Relaxed structures from a DFT study of C on Ge's site at the perfect screw dislocation in Ge (Fd-3m)

They can include metastable forms and reference structures, such as a clean host or a free molecule. Learned potentials proposed many of the starting structures, and made any amorphous part.

The defect in the dipole's cell (CGe575, charge -2), relaxed in r2SCAN:
576
Lattice="21.2816 -19.7002 2.0054 20.7081 19.7002 -2.014 0 0 16.0607" pbc="T T T"
Ge 30.175 10.246 -1.008
Ge 27.843 9.467 -0.777
Ge 13.858 6.934 -0.672
Ge 13.859 9.404 -0.743
Ge 25.526 6.186 -0.567
Ge 16.187 10.208 -0.583
Ge 23.176 10.284 -0.569
Ge 25.488 13.586 -0.607
Ge 18.554 6.137 -0.49
Ge 20.869 6.98 -0.479
Ge 20.859 9.44 -0.521
Ge 16.19 12.664 -0.547
Ge 23.167 12.745 -0.516
Ge 18.5 13.506 -0.47
Ge 18.588 3.68 -0.342
Ge 18.441 15.963 -0.347
Ge 20.755 16.817 -0.319
Ge 20.709 19.272 -0.059
Ge 16.448 0.381 -0.032
Ge 40.8 0.395 -0.002
Ge 14.19 -0.476 0.056
Ge 5.834 0.474 0.092
Ge 30.088 0.492 0.28
Ge 25.812 -3.667 0.379
Ge 14.117 -2.94 0.373
Ge 5.709 2.921 0.372
Ge 36.064 3.609 0.39
Ge 28.156 -2.825 0.516
Ge 33.753 2.74 0.523
Ge 8.042 3.67 0.619
Ge 11.827 -6.298 0.743
Ge 11.836 -3.877 0.662
Ge 8.047 6.149 0.73
Ge 30.466 -6.971 0.875
Ge 31.354 6.961 0.876
Ge 31.359 9.422 0.948
Ge 10.36 9.419 1.011
Ge 9.473 -6.993 1.08
Ge 10.362 6.953 1.089
Ge 32.785 -6.176 1.242
Ge 29.004 6.253 1.205
Ge 12.696 10.194 1.244
Ge 32.801 -3.711 1.271
Ge 28.997 3.827 1.281
Ge 26.68 10.282 1.283
Ge 26.676 12.752 1.346
Ge 7.062 -2.774 1.437
Ge 12.754 2.798 1.402
Ge 15.045 6.121 1.39
Ge 17.361 9.4 1.441
Ge 24.351 9.469 1.421
Ge 15.014 13.477 1.449
Ge 22.044 6.165 1.536
Ge 17.37 6.942 1.491
Ge 24.36 7.009 1.45
Ge 19.679 10.242 1.486
Ge 19.669 12.701 1.531
Ge 21.982 13.544 1.518
Ge 4.748 -3.644 1.566
Ge 35.115 -2.957 1.589
Ge 26.713 2.906 1.578
Ge 15.068 3.655 1.551
Ge 10.756 -0.569 1.675
Ge 19.763 2.856 1.701
Ge 22.07 3.704 1.675
Ge 21.936 16.002 1.658
Ge 34.982 -0.51 1.866
Ge 26.646 0.443 1.898
Ge 17.543 -0.449 2.037
Ge 24.386 -0.404 1.986
Ge 2.285 0.432 1.986
Ge 12.973 0.372 1.973
Ge 19.846 0.402 1.978
Ge 37.295 0.363 1.982
Ge 6.968 -0.342 2.123
Ge 20.032 -16.85 2.269
Ge 22.338 -15.991 2.289
Ge 22.266 -3.701 2.288
Ge 17.598 -2.909 2.273
Ge 24.582 -2.851 2.32
Ge 37.251 2.814 2.347
Ge 22.319 -13.532 2.429
Ge 19.96 -7.003 2.435
Ge 22.276 -6.158 2.446
Ge 15.292 -3.758 2.381
Ge 4.539 3.739 2.384
Ge 17.654 -12.773 2.472
Ge 24.633 -12.688 2.509
Ge 17.65 -10.311 2.524
Ge 24.635 -10.227 2.541
Ge 19.967 -9.464 2.478
Ge 15.303 -6.215 2.522
Ge 15.335 -13.62 2.563
Ge 26.963 -6.924 2.621
Ge 10.623 -2.898 2.609
Ge 12.985 -9.503 2.731
Ge 26.952 -9.382 2.683
Ge 12.99 -7.051 2.737
Ge 29.326 -3.656 2.695
Ge 32.544 3.631 2.655
Ge 29.302 -6.128 2.823
Ge 9.2 3.008 2.752
Ge 32.545 6.099 2.806
Ge 30.106 0.574 2.928
Ge 9.1 0.597 3.047
Ge 30.178 10.26 3.013
Ge 33.981 -7.056 3.248
Ge 8.3 -6.132 3.158
Ge 30.199 2.985 3.212
Ge 11.547 6.113 3.167
Ge 8.312 -3.658 3.284
Ge 31.638 -2.912 3.335
Ge 11.55 3.643 3.315
Ge 27.85 7.004 3.278
Ge 13.865 9.397 3.305
Ge 27.849 9.467 3.268
Ge 13.871 6.933 3.365
Ge 16.191 10.21 3.435
Ge 23.171 10.276 3.445
Ge 25.484 13.573 3.397
Ge 18.546 6.129 3.523
Ge 25.526 6.195 3.453
Ge 20.863 6.974 3.533
Ge 20.853 9.435 3.492
Ge 16.183 12.666 3.466
Ge 23.164 12.736 3.497
Ge 18.496 13.512 3.548
Ge 36.283 -3.767 3.595
Ge 3.536 -2.843 3.632
Ge 16.261 2.831 3.624
Ge 25.544 3.739 3.579
Ge 38.586 -2.917 3.702
Ge 23.241 2.888 3.704
Ge 18.577 3.669 3.671
Ge 18.471 15.972 3.69
Ge 20.773 16.823 3.71
Ge 38.533 -0.459 3.934
Ge 27.972 -0.353 3.856
Ge 3.376 -0.397 3.985
Ge 21.011 -0.423 4.015
Ge 16.308 0.379 3.99
Ge 23.295 0.433 3.983
Ge 33.969 0.361 4
Ge 40.832 0.398 3.988
Ge 20.691 19.277 3.987
Ge 13.991 -0.492 4.104
Ge 5.634 0.46 4.073
Ge 23.516 -16.813 4.27
Ge 18.857 -16.036 4.313
Ge 18.776 -3.732 4.293
Ge 21.087 -2.878 4.265
Ge 31.76 -0.593 4.297
Ge 21.147 -12.726 4.448
Ge 18.794 -6.191 4.436
Ge 25.758 -3.643 4.413
Ge 14.117 -2.941 4.388
Ge 5.708 2.923 4.389
Ge 36.064 3.637 4.418
Ge 18.831 -13.575 4.458
Ge 25.806 -13.504 4.52
Ge 21.142 -10.264 4.489
Ge 16.481 -9.494 4.548
Ge 23.461 -9.42 4.533
Ge 16.479 -7.033 4.516
Ge 23.46 -6.957 4.481
Ge 28.074 -2.78 4.549
Ge 14.165 -12.796 4.62
Ge 25.78 -6.11 4.581
Ge 11.783 -3.69 4.639
Ge 33.748 2.787 4.568
Ge 28.128 -12.687 4.693
Ge 14.166 -10.339 4.688
Ge 28.13 -10.23 4.708
Ge 11.783 -6.171 4.745
Ge 7.988 3.859 4.674
Ge 8.002 6.279 4.761
Ge 30.465 -6.986 4.904
Ge 31.359 6.946 4.881
Ge 30.459 -9.446 4.968
Ge 10.364 9.43 5.031
Ge 31.358 9.411 4.959
Ge 9.468 -6.974 5.106
Ge 10.357 6.97 5.099
Ge 32.82 -6.296 5.239
Ge 29.046 6.138 5.239
Ge 32.832 -3.877 5.334
Ge 29.045 3.658 5.344
Ge 12.692 10.214 5.289
Ge 26.664 10.303 5.298
Ge 7.064 -2.814 5.421
Ge 15.043 6.108 5.424
Ge 24.346 9.467 5.437
Ge 26.661 12.762 5.367
Ge 12.764 2.76 5.451
Ge 22.036 6.167 5.549
Ge 17.37 6.935 5.509
Ge 24.351 7.007 5.467
Ge 17.362 9.396 5.458
Ge 19.681 10.241 5.503
Ge 19.672 12.703 5.545
Ge 15.017 13.478 5.469
Ge 21.987 13.548 5.532
Ge 4.744 -3.665 5.571
Ge 35.111 -2.948 5.601
Ge 26.71 2.92 5.594
Ge 15.076 3.635 5.581
Ge 9.068 0.552 5.692
Ge 19.757 2.856 5.712
Ge 22.064 3.708 5.687
Ge 21.941 16.009 5.688
Ge 35.187 -0.486 5.916
Ge 26.837 0.476 5.882
Ge 17.537 -0.455 5.999
Ge 6.851 -0.387 5.99
Ge 24.521 -0.392 5.996
Ge 19.823 0.4 5.966
Ge 37.442 0.371 6.004
Ge 12.858 0.327 6.135
Ge 2.284 0.433 6.056
Ge 20.044 -16.849 6.28
Ge 22.349 -15.998 6.301
Ge 22.257 -3.689 6.313
Ge 17.593 -2.911 6.275
Ge 22.327 -13.537 6.443
Ge 15.29 -3.764 6.399
Ge 24.57 -2.838 6.365
Ge 37.276 2.816 6.352
Ge 4.538 3.741 6.398
Ge 17.657 -12.76 6.491
Ge 24.641 -12.691 6.525
Ge 17.653 -10.3 6.542
Ge 19.97 -9.455 6.497
Ge 19.965 -6.995 6.454
Ge 15.304 -6.222 6.529
Ge 22.282 -6.149 6.464
Ge 15.34 -13.602 6.592
Ge 24.635 -10.233 6.556
Ge 26.958 -6.95 6.631
Ge 9.199 2.882 6.622
Ge 12.98 -9.502 6.715
Ge 26.96 -9.416 6.692
Ge 12.982 -7.041 6.701
Ge 29.276 -3.656 6.701
Ge 32.51 3.629 6.702
Ge 29.281 -6.127 6.839
Ge 10.624 -3.024 6.77
Ge 32.526 6.103 6.829
Ge 31.728 -0.632 6.944
Ge 30.175 10.247 7.023
Ge 10.726 -0.614 7.061
Ge 8.28 -6.13 7.183
Ge 11.528 6.115 7.179
Ge 33.976 -7.033 7.308
Ge 8.273 -3.661 7.33
Ge 31.624 -3.034 7.296
Ge 11.511 3.639 7.3
Ge 27.842 7.013 7.252
Ge 13.855 9.408 7.34
Ge 27.844 9.467 7.257
Ge 30.203 2.864 7.375
Ge 13.857 6.936 7.387
Ge 25.488 13.585 7.424
Ge 18.555 6.136 7.542
Ge 25.525 6.191 7.463
Ge 20.859 9.439 7.51
Ge 16.188 10.204 7.451
Ge 23.177 10.283 7.462
Ge 16.188 12.659 7.477
Ge 23.167 12.744 7.516
Ge 36.281 -3.766 7.599
Ge 3.552 -2.845 7.648
Ge 16.283 2.829 7.65
Ge 25.539 3.735 7.602
Ge 20.871 6.979 7.552
Ge 18.496 13.507 7.564
Ge 38.579 -2.914 7.725
Ge 23.233 2.889 7.712
Ge 18.589 3.679 7.69
Ge 18.43 15.964 7.725
Ge 20.748 16.819 7.735
Ge 33.855 0.314 7.867
Ge 23.287 0.431 7.95
Ge 38.529 -0.46 8.002
Ge 3.515 -0.394 8.01
Ge 20.986 -0.424 8.005
Ge 27.853 -0.402 8.008
Ge 16.449 0.38 7.998
Ge 40.81 0.401 8.032
Ge 20.708 19.276 7.979
Ge 14.191 -0.475 8.085
Ge 5.833 0.476 8.125
Ge 23.513 -16.808 8.297
Ge 18.871 -16.026 8.323
Ge 18.76 -3.726 8.307
Ge 21.067 -2.878 8.281
Ge 30.07 0.534 8.302
Ge 25.776 -3.656 8.432
Ge 14.119 -2.94 8.402
Ge 5.71 2.925 8.404
Ge 36.071 3.617 8.419
Ge 18.841 -13.568 8.47
Ge 25.811 -13.501 8.546
Ge 21.154 -12.722 8.459
Ge 21.146 -10.263 8.502
Ge 23.463 -9.419 8.547
Ge 16.469 -7.034 8.534
Ge 23.459 -6.959 8.496
Ge 18.784 -6.187 8.45
Ge 33.761 2.745 8.549
Ge 14.148 -12.781 8.641
Ge 16.475 -9.494 8.566
Ge 25.778 -6.118 8.592
Ge 28.101 -2.81 8.635
Ge 14.148 -10.312 8.702
Ge 11.838 -3.877 8.691
Ge 8.043 3.677 8.652
Ge 28.124 -12.662 8.761
Ge 28.129 -10.208 8.754
Ge 11.828 -6.298 8.774
Ge 8.049 6.159 8.763
Ge 30.463 -6.966 8.922
Ge 31.354 6.96 8.908
Ge 30.465 -9.431 8.988
Ge 10.362 9.435 9.047
Ge 31.36 9.422 8.98
Ge 9.474 -6.992 9.111
Ge 10.363 6.966 9.124
Ge 29.005 6.253 9.249
Ge 32.785 -6.175 9.27
Ge 28.999 3.828 9.333
Ge 12.673 10.264 9.312
Ge 26.68 10.282 9.316
Ge 12.752 2.799 9.438
Ge 15.048 6.115 9.432
Ge 26.677 12.752 9.378
Ge 32.791 -3.713 9.473
Ge 7.062 -2.773 9.468
Ge 17.372 6.943 9.523
Ge 24.36 7.009 9.483
Ge 17.363 9.402 9.476
Ge 24.352 9.468 9.452
Ge 19.681 10.241 9.518
Ge 15.013 13.473 9.469
Ge 21.98 13.544 9.549
Ge 4.749 -3.645 9.598
Ge 35.114 -2.954 9.609
Ge 26.71 2.913 9.61
Ge 15.07 3.65 9.587
Ge 22.045 6.164 9.567
Ge 19.667 12.7 9.563
Ge 10.756 -0.569 9.705
Ge 19.764 2.855 9.733
Ge 22.071 3.704 9.707
Ge 21.94 16.002 9.698
Ge 34.984 -0.507 9.898
Ge 26.641 0.453 9.926
Ge 24.383 -0.403 10.017
Ge 2.285 0.438 10.021
Ge 12.973 0.372 10.002
Ge 19.846 0.401 10.01
Ge 37.296 0.367 10.011
Ge 17.543 -0.453 10.067
Ge 6.968 -0.34 10.155
Ge 20.04 -16.844 10.299
Ge 22.344 -15.986 10.321
Ge 22.242 -3.702 10.324
Ge 17.598 -2.912 10.303
Ge 15.291 -3.758 10.412
Ge 24.546 -2.851 10.361
Ge 37.255 2.817 10.375
Ge 4.545 3.752 10.416
Ge 22.323 -13.527 10.46
Ge 17.656 -12.77 10.503
Ge 24.637 -12.682 10.541
Ge 19.966 -9.464 10.509
Ge 19.958 -7.003 10.466
Ge 22.273 -6.159 10.477
Ge 15.336 -13.614 10.594
Ge 17.65 -10.309 10.556
Ge 24.64 -10.223 10.571
Ge 26.964 -6.916 10.648
Ge 15.303 -6.216 10.553
Ge 10.625 -2.898 10.638
Ge 26.956 -9.371 10.713
Ge 32.551 3.622 10.686
Ge 12.986 -9.503 10.762
Ge 12.99 -7.051 10.768
Ge 29.449 -3.659 10.783
Ge 9.198 3.011 10.783
Ge 32.545 6.092 10.836
Ge 29.3 -6.114 10.868
Ge 30.118 0.514 10.953
Ge 30.178 10.26 11.044
Ge 9.1 0.599 11.076
Ge 8.3 -6.132 11.188
Ge 30.215 2.939 11.245
Ge 11.547 6.118 11.198
Ge 33.948 -6.953 11.332
Ge 8.315 -3.658 11.314
Ge 11.547 3.648 11.349
Ge 27.851 7.006 11.316
Ge 13.861 9.414 11.334
Ge 27.849 9.469 11.302
Ge 13.868 6.944 11.396
Ge 25.484 13.574 11.426
Ge 25.526 6.195 11.487
Ge 20.856 9.433 11.523
Ge 16.19 10.218 11.466
Ge 23.173 10.275 11.476
Ge 16.175 12.674 11.498
Ge 23.165 12.735 11.527
Ge 36.193 -3.784 11.65
Ge 25.546 3.738 11.614
Ge 18.548 6.129 11.555
Ge 20.864 6.973 11.563
Ge 18.491 13.512 11.578
Ge 31.838 -3.03 11.715
Ge 3.538 -2.841 11.665
Ge 16.264 2.822 11.654
Ge 23.242 2.888 11.737
Ge 18.578 3.669 11.701
Ge 18.455 15.971 11.722
Ge 20.762 16.823 11.74
Ge 38.517 -2.921 11.766
Ge 27.967 -0.375 11.87
Ge 38.515 -0.465 11.97
Ge 3.378 -0.395 12.016
Ge 21.011 -0.424 12.048
Ge 16.31 0.373 12.02
Ge 23.296 0.434 12.015
Ge 33.971 0.364 12.032
Ge 40.82 0.392 12.023
Ge 20.688 19.275 12.017
Ge 13.991 -0.492 12.135
Ge 5.634 0.465 12.104
Ge 23.521 -16.805 12.302
Ge 18.86 -16.035 12.342
Ge 18.77 -3.732 12.329
Ge 21.078 -2.88 12.303
Ge 25.759 -3.649 12.426
Ge 14.117 -2.941 12.418
Ge 31.785 -0.611 12.374
Ge 5.708 2.928 12.419
Ge 36.067 3.637 12.446
Ge 18.833 -13.575 12.488
Ge 21.148 -12.725 12.478
Ge 21.142 -10.264 12.519
Ge 16.478 -7.034 12.548
Ge 23.457 -6.959 12.51
Ge 18.792 -6.192 12.467
Ge 25.82 -13.485 12.551
Ge 16.48 -9.495 12.58
Ge 23.461 -9.421 12.563
Ge 25.774 -6.113 12.608
Ge 28.077 -2.799 12.557
Ge 33.758 2.787 12.6
Ge 14.164 -12.799 12.653
Ge 28.145 -12.652 12.725
Ge 14.165 -10.341 12.72
Ge 28.162 -10.183 12.738
Ge 11.783 -3.69 12.67
Ge 7.986 3.867 12.703
Ge 11.783 -6.171 12.776
Ge 8.006 6.289 12.79
Ge 30.522 -6.886 12.932
Ge 31.36 6.94 12.912
Ge 30.503 -9.373 13.002
Ge 31.357 9.407 12.989
Ge 9.468 -6.974 13.136
Ge 10.36 6.983 13.127
Ge 10.37 9.446 13.052
Ge 32.828 -5.908 13.286
Ge 29.05 6.123 13.268
Ge 12.677 10.282 13.283
Ge 26.662 10.307 13.328
C 32.864 -3.853 13.4
Ge 7.069 -2.812 13.447
Ge 29.057 3.635 13.371
Ge 15.048 6.098 13.442
Ge 26.66 12.764 13.397
Ge 12.763 2.759 13.481
Ge 17.37 6.938 13.538
Ge 24.351 7.007 13.5
Ge 17.363 9.4 13.487
Ge 24.346 9.467 13.468
Ge 19.683 10.24 13.531
Ge 15.016 13.486 13.509
Ge 4.752 -3.664 13.598
Ge 34.808 -3.089 13.603
Ge 26.717 2.91 13.624
Ge 15.077 3.628 13.607
Ge 22.036 6.167 13.581
Ge 19.672 12.701 13.572
Ge 21.988 13.548 13.56
Ge 9.069 0.555 13.72
Ge 19.756 2.856 13.744
Ge 22.063 3.709 13.718
Ge 21.95 16.008 13.706
Ge 35.116 -0.585 13.941
Ge 26.846 0.463 13.902
Ge 17.538 -0.457 14.032
Ge 6.853 -0.386 14.018
Ge 24.526 -0.397 14.025
Ge 37.386 0.307 14.035
Ge 19.823 0.4 13.998
Ge 2.281 0.431 14.086
Ge 12.858 0.328 14.167
Ge 20.037 -16.855 14.312
Ge 22.344 -16.001 14.333
Ge 22.265 -3.69 14.344
Ge 17.591 -2.912 14.311
Ge 15.287 -3.764 14.432
Ge 24.583 -2.845 14.386
Ge 37.244 2.773 14.382
Ge 4.536 3.739 14.428
Ge 22.326 -13.541 14.473
Ge 17.658 -12.761 14.521
Ge 19.971 -9.456 14.527
Ge 19.965 -6.995 14.486
Ge 22.282 -6.15 14.494
Ge 15.343 -13.603 14.623
Ge 24.64 -12.693 14.556
Ge 17.655 -10.3 14.573
Ge 24.637 -10.236 14.584
Ge 15.303 -6.222 14.56
Ge 29.36 -3.676 14.64
Ge 9.199 2.884 14.647
Ge 12.979 -9.504 14.746
Ge 26.962 -9.417 14.721
Ge 12.981 -7.042 14.732
Ge 26.951 -6.955 14.658
Ge 32.515 3.625 14.729
Ge 10.624 -3.022 14.801
Ge 29.271 -6.133 14.86
Ge 32.527 6.099 14.861
Ge 31.801 -3.147 15.019
Ge 31.757 -0.68 14.964
Ge 10.726 -0.612 15.091
Ge 8.28 -6.129 15.213
Ge 11.528 6.114 15.201
Ge 33.957 -6.936 15.295
Ge 11.509 3.64 15.328
Ge 27.841 7.012 15.274
Ge 8.274 -3.66 15.359
Ge 30.218 2.832 15.4
Ge 36.198 -3.766 15.59
Ge 25.542 3.728 15.631
Ge 38.527 -2.918 15.73
Ge 3.559 -2.846 15.671
Ge 16.282 2.829 15.679
Ge 23.234 2.887 15.742
Ge 33.852 0.306 15.897
Ge 38.517 -0.469 16.03
Ge 3.517 -0.396 16.037
Ge 20.989 -0.424 16.036
Ge 27.858 -0.404 16.037
Ge 23.291 0.429 15.978
Ge 23.511 -16.81 16.327
Ge 18.765 -3.725 16.341
Ge 21.076 -2.879 16.313
Ge 18.847 -16.054 16.354
Ge 18.829 -13.587 16.5
Ge 21.146 -12.734 16.488
Ge 21.143 -10.271 16.531
Ge 23.457 -6.963 16.527
Ge 18.785 -6.187 16.482
Ge 25.81 -13.503 16.575
Ge 16.475 -9.494 16.597
Ge 23.462 -9.425 16.575
Ge 16.469 -7.034 16.565
Ge 25.78 -6.127 16.622
Ge 14.149 -12.783 16.671
Ge 14.148 -10.314 16.733
Ge 28.124 -12.664 16.791
Ge 28.13 -10.211 16.784
Ge 30.465 -9.435 17.014
